crystal	symmetry	system	method	remark	phonon-induced electrical resistivity parallel to the basal plane at 300 K [micro-ohm cm]	c-axis resistivity due to electron-phonon scattering at 300 K [micro-ohm cm]	electron-phonon interaction constant lambda	electronic mean free path at T = 300 K [nm]	experimental value
Ru5W3	P-6m2	-	r²SCAN	-	20.03	40.27	0.827	3.500	-
Rh	P6_3/mmc	+2% (0001) biaxial strain, out-of-plane dimension fixed	r²SCAN	-	10.70	9.757	0.525	4.532	unstrained Rh (Fm-3m): resistivity 4.33 μΩ cm (polycrystal, 273 K, wrought metal), electron–phonon coupling constant 0.27 (empirical, from tunnelling, Tc and specific heat); unstrained Rh (fcc, Fm-3m): resistivity 4.51 μΩ cm (293 K)
La3STe2	P-3m1	at p = 4 GPa	PBEsol	-	30.86	26.77	0.354	6.051	-
Al6TiZr	P-6m2	-	r²SCAN	-	40.86	30.32	0.647	4.255	-
BaRhSi2	R-3m	-	r²SCAN	-	44.09	132.4	0.924	2.522	-
AgIn3IrTi3	P-6	-	PBEsol	doubtful	139.0	167.9	0.334	3.739	-
ε-NTi2	-	-	r²SCAN	-	37.90	13.23	0.362	5.827	-
C2VW	P-6	-	r²SCAN	-	40.90	98.18	0.587	3.698	-